{"formula": "hexagonal TiS", "sg": "P-6m2, #187", "xc": "DFT (r2SCAN)", "energy of formation [eV per atom]": -1.65, "lab value": "TiS (P63/mmc): formation enthalpy -282.1 kJ/mol (298.15 K)"}
{"formula": "triclinic La8Sc7CrO24", "sg": "P-1, #2", "case": "(021) surface plane", "xc": "DFT (r2SCAN)", "surface energy [J/m²]": 1.27}
{"formula": "orthorhombic BaPd3Sn", "sg": "Imma, #74", "xc": "DFT (r2SCAN)", "density [g/cm³]": 7.94, "energy above competing phases [meV/atom]": 35, "cohesive energy [eV/atom]": 4.15, "states at Fermi level [per eV per atom]": 0.43}
{"formula": "anti-K2NiF4-type Ba4Bi2O", "xc": "hybrid DFT (HSE06)", "net moment [μB per atom]": 0.00}
{"formula": "HfRh2Au", "sg": "P4/mmm", "case": "(111) surface", "xc": "DFT (r2SCAN)", "adsorption energy of H by r2SCAN [eV]": -1.01, "adsorption energy of CO by r2SCAN [eV]": -2.512, "adsorption energy of H less that of CO by r2SCAN [eV]": 1.50}
{"formula": "tetragonal BiOBr", "sg": "P4/nmm, #129", "xc": "r2SCAN+rVV10", "net moment [μB per atom]": 0.00}
{"formula": "trigonal ordered ZnTe0.8Se0.2", "sg": "P3m1, #156", "case": "point defect Sb_Te", "xc": "r2SCAN+rVV10, against HSE06's band edges", "defect's classical barrier to capture [eV]": 0.18, "peak energy of the acceptor's emission [eV]": 0.47}
{"formula": "tetragonal ZnBeGe2N4", "sg": "I-4, #82", "case": "point defect P_i", "xc": "DFT (r2SCAN)", "remark": "with one N atom pushed out of its site", "volume that one added P atom takes up [Å³]": 25.1}
{"formula": "PuSn2", "sg": "I41/amd", "xc": "DFT (r2SCAN)", "bulk modulus [GPa]": 60}
{"formula": "AuBe5-type ZrNi5", "sg": "F-43m, #216", "xc": "DFT (r2SCAN)", "energy of the cheapest swap of two unlike atoms [eV]": 2.25}
{"formula": "orthorhombic TmAlO3", "sg": "Pnma, #62", "xc": "DFT (r2SCAN)", "bulk modulus [GPa]": 221}
{"formula": "monoclinic MnMo2S4", "sg": "C2/m, #12", "xc": "r2SCAN+rVV10", "net moment [μB per atom]": 0.00}
{"formula": "triclinic MoZn7Ge8As12P4", "sg": "P1, #1", "xc": "hybrid DFT (HSE06)", "calculated band gap [eV]": 0.72}
{"formula": "orthorhombic Sr2GeO4", "sg": "Pna2_1, #33", "case": "point defect Na_i", "xc": "r2SCAN, against HSE06's band edges", "defect's donor level, below the conduction-band bottom [eV]": 0.79, "defect's acceptor level, above the valence-band top [eV]": 4.68, "defect's deepest level, from the nearer band edge [eV]": 0.79}
{"formula": "orthoenstatite-type MgGeO3", "case": "point defect Al_Ge", "xc": "r2SCAN, against HSE06's band edges", "defect's donor level, below the conduction-band bottom [eV]": 4.69}
{"formula": "tetragonal Sr2Au2Bi", "sg": "P4/mbm, #127", "xc": "r2SCAN+rVV10", "volume [Å³ per atom]": 28.0}